Computed values

At the r²SCAN level, fcc Cu symmetric tilt Σ5 (210)/[001] GB with Ni solute (X_Cu substitutional at the GB, distance to GB plane 1.1 Å, one X atom per 0.86 nm²) (remark: this method missed its lab check) shows a segregation energy from a substitutional site in bulk Cu (negative if bound) of 0.13 eV.